Mg8NiZn2 (C2/m)
functional: r2SCAN meta-GGA
mean atomic volume: 19.1 Å^3/atom

K2TcI4Br2 (C2/m)
functional: r2SCAN+rVV10
mean atomic volume: 35.4 Å^3/atom